AsSeBr (P3m1, #156)
functional: HSE06+D3(BJ)
remark: doubtful: it includes the strain energy of another functional's geometry
enthalpy of formation: -0.3 eV atom⁻¹

Al3Zn (P-6m2, #187)
functional: HISS
remark: without LO-TO splitting
highest phonon wavenumber at q = 0 (without LO–TO splitting): 288 cm⁻¹

Si7C (Pmm2)
functional: DFT (LDA)
volume per atom: 17 Å³/atom

TaV2MoO6 (R3)
functional: DFT-HSE06
remark: doubtful
magnetic moment: 0.3 μB per atom

AlRuO4 (P21/c, #14)
functional: HSE12s
maximum atom-resolved spin moment: 0.639 μB

Pb4SeS2Te (Cmmm, #65)
functional: DFT-PBEsol
remark: doubtful: the cell and its end members may not have kept one structure
Pb4Se3Te–Pb4S3Te mixing energy (Cmmm endmembers as reference): 19.79 meV/atom

AlBN2 (P-4m2, #115), pressure: 4 GPa
functional: DFT-PBEsol
volume per atom: 8 Å³/atom

WNbTa2C3 (R3m, #160)
functional: PET-OMat-S (machine-learned potential)
volume per atom: 12 Å³/atom

PdLaSi (P-6m2, #187), +2.4% [1-100] uniaxial strain
functional: DFT-HSE06
theoretical bandgap: 0.0 eV

Fe4LaSr3C4 (I4mm, #107)
functional: MACE-MPA-0 (machine-learned potential)
compression modulus: 62 GPa

PdMo2Si3 (Amm2, #38)
functional: SevenNet-l3i5 (machine-learned potential)
remark: doubtful: the cell is unstable against strain in DFT
modulus of rigidity (Hill average): 59.58 GPa
Young's modulus E in the Hill approximation: 160.9 GPa
polycrystalline Poisson's ratio ν (Hill average): 0.350
speed of sound (longitudinal, polycrystalline): 5.859 km/s
v_t (polycrystal): 2.814 km/s
Debye temperature (elastic): 390.2 K

CoNi3Nb2 (R-3m, #166), pressure: 7.5 GPa
functional: DFT-r2SCAN
volume per atom: 12 Å³/atom

WTaHf2C4 (I4/mmm, #139)
functional: DFT-PBEsol
compression modulus: 307 GPa

HfSH2 (I4mm, #107)
functional: PET-OMat-S (machine-learned potential)
enthalpy of formation: -0.8 eV atom⁻¹

V2YLaO8 (I-4m2, #119)
functional: DFT-r2SCAN
density ρ: 4.441 g/cc
average nearest-neighbor distance: 1.827 angstrom
a: 7.301 angstrom
unit-cell parameter c: 6.422 angstrom
average distance from La to its 8 nearest neighbors: 2.476 angstrom
average distance from Y to its 8 nearest neighbors: 2.406 angstrom

NiLi (Pm-3m)
functional: DFT-HSE06
theoretical bandgap: 0.0 eV